Computed values

carbon incorporated interstitially at the boundary between (131) twins in the C54 phase of TiSi₂ (1.37 solute atoms per nm², axes named a < b < c) was studied in PBEsol (remark: not checked against measurements), where its segregation energy from the same sort of site in bulk TiSi₂ (negative if bound) at the most stable site equals -1.21 eV.